Simulation summary

r2SCAN run on interstitial F in amorphous In-Ga-Zn-O with an In:Ga:Zn atomic ratio of 4:2:3 (remark: a learned potential made the glass; not checked against measurements; a lower hop is often missed; one hop doesn't show how mobile it is) finished: standard deviation over sites of the lowest single-hop barrier for F migration, charge -1 = 0.57 eV